Simulation summary

GGA-PBEsol predicts that ordered AlAs0.5Sb0.5 (P3m1) (on the lattice of Ga2AsSb) (remark: without LO-TO splitting) has a highest phonon wavenumber at q = 0 (without LO–TO splitting) of 362 cm⁻¹. AM05 predicts that ordered Ge0.125Si0.875 (Pmm2) (+3% shear strain between [100] and [010]) (remark: without LO-TO splitting) has a highest phonon wavenumber at q = 0 (without LO–TO splitting) of 502 cm⁻¹. MACE-MPA-0+D3(BJ) (machine-learned potential) predicts that BaMgTi2O6 (Pmm2) (remark: without LO-TO splitting) has a highest phonon wavenumber at q = 0 (without LO–TO splitting) of 742 cm⁻¹. SevenNet-l3i5 (machine-learned potential) gives YInGaN3 (I4mm) (remark: without LO-TO splitting) a highest phonon wavenumber at q = 0 (without LO–TO splitting) of 658 cm⁻¹. PET-OMat-S (machine-learned potential) gives CoCu2In (P4mm) (remark: without LO-TO splitting) a highest phonon wavenumber at q = 0 (without LO–TO splitting) of 216 cm⁻¹. SevenNet-l3i5 (machine-learned potential) gives Bi2RuScO6 (P4/mmm) (remark: without LO-TO splitting) a highest phonon wavenumber at q = 0 (without LO–TO splitting) of 775 cm⁻¹. MACE-MPA-0 (machine-learned potential) gives Na3H6NbO7 (R3) (remark: without LO-TO splitting) a highest phonon wavenumber at q = 0 (without LO–TO splitting) of 3187 cm⁻¹. PET-OMat-S+D3(BJ) (machine-learned potential) predicts that Sb2Se2Te (R3m) (+2% biaxial strain in the (0001) plane, other dimensions held) (remark: without LO-TO splitting) has a highest phonon wavenumber at q = 0 (without LO–TO splitting) of 180 cm⁻¹. SevenNet-l3i5 (machine-learned potential) predicts that NaZnCO3F (P-6m2) (remark: without LO-TO splitting) has a highest phonon wavenumber at q = 0 (without LO–TO splitting) of 1435 cm⁻¹. GGA-PBE predicts that a freestanding sheet of WPI (remark: without LO-TO splitting) has a highest phonon wavenumber at q = 0 (without LO–TO splitting) of 310 cm⁻¹. CHGNet 0.3.0 (machine-learned potential) predicts that Pr2PdO4 (I4/mmm) (remark: without LO-TO splitting) has a highest phonon wavenumber at q = 0 (without LO–TO splitting) of 474 cm⁻¹. GGA-PBEsol gives HfAu2 (I4/mmm) (at 8 GPa) (remark: without LO-TO splitting) a highest phonon wavenumber at q = 0 (without LO–TO splitting) of 163 cm⁻¹.